Computed values

## cubic ordered In₀.₇₅Al₀.₂₅As (space group P-43m), point defect Sc_In, an ordered alloy
r2SCAN+rVV10 results
Bader charge of the Sc atom (defect charge 0): 1.69 e